According to learned potential, on a structure that it relaxed and DFT didn't, the (10-12) surface of LaCuSi (space group P63/mmc) has an E_ads(O) from an ML potential on its own relaxed geometry without DFT relaxation of -2.12 eV.